Compound; Symmetry; Method; Remark; Highest zone-center phonon [cm-1]
AuNa₂KO₂; I4mm, No. 107; DFT-PBEsol; without LO-TO splitting; 587